Computed values

Within r²SCAN, NiAs-type PtBi is found to have a ΔEf of -0.28 eV/atom.